DFT results

* Si(OEt)4 adsorbed on chlorinated monoclinic HfO2(-111), with 2.3 terminal Cl and 6.9 bridging Cl per nm², non-dissociative adsorption, θ = 0.76 nm⁻²: r2SCAN+rVV10 (remark: not checked against measurements) ΔE_ads (negative means binding) -0.72 eV